r2SCAN+D3(BJ) run on titanium tritelluride (P2_1/m, #11), pressure: 2 GPa finished: maximum distance from Ti to its first-shell neighbors = 3.170 angstrom, (V − V0)/V0 = -4.529 %
r²SCAN run on MgScTiCSn (Pmmm, #47), +2.25% [010] uniaxial strain finished: maximum distance from Ti to its first-shell neighbors = 2.131 angstrom, average Poisson strain = -0.348 %
r²SCAN run on intermetallic Ti3Mn (Immm, #71), pressure: 6 GPa finished: maximum distance from Ti to its first-shell neighbors = 3.011 angstrom, (V − V0)/V0 = -3.816 %
r²SCAN run on Hf3Ti2In (Cmmm), at 3 GPa finished: maximum distance from Ti to its first-shell neighbors = 3.141 angstrom, (V − V0)/V0 = -2.594 %
r²SCAN run on titanium vanadium molybdenum nitride Ti2VMoN2 (Imm2, #44), -1% [001] uniaxial strain finished: maximum distance from Ti to its first-shell neighbors = 2.128 angstrom, average Poisson strain = 0.247 %
r²SCAN run on C54 TiSi2 (Fddd), -3.6% biaxial strain in the (001) plane finished: maximum distance from Ti to its first-shell neighbors = 2.678 angstrom, out-of-plane strain ε⊥ for the (001) orientation = 0.892 %
r²SCAN run on B19 TiPt (Pmma), +2% biaxial strain in the (001) plane finished: maximum distance from Ti to its first-shell neighbors = 3.036 angstrom, out-of-plane strain ε⊥ for the (001) orientation = -1.486 %
r²SCAN run on intermetallic TiWCoCu (Pmmm, #47), -1% [001] uniaxial strain finished: maximum distance from Ti to its first-shell neighbors = 2.706 angstrom
r²SCAN run on B19 TiAu (Pmma), -2% biaxial strain in the (100) plane finished: maximum distance from Ti to its first-shell neighbors = 2.912 angstrom, out-of-plane strain ε⊥ for the (100) orientation = 1.360 %
r²SCAN run on Zr2TiPt3GeSi2 (Imm2, #44) finished: maximum distance from Ti to its first-shell neighbors = 2.553 angstrom
r²SCAN run on MgZrTiO5 (Cmc21), at 8 GPa finished: maximum distance from Ti to its first-shell neighbors = 2.150 angstrom, (V − V0)/V0 = -4.452 %
HSE run on ramsdellite-type titanium dioxide, pressure: 10 GPa finished: maximum distance from Ti to its first-shell neighbors = 2.064 angstrom, (V − V0)/V0 = -9.249 %